{"formula": "Ba4ZnGa3", "sg": "Pmm2, orthorhombic", "xc": "DFT (r2SCAN)", "closest Zn–Ga contact distance [Å]": 2.47, "shortest Ga–Ga distance [Å]": 2.56, "closest Ba–Ga contact distance [Å]": 3.38, "closest Ba–Zn contact distance [Å]": 3.40}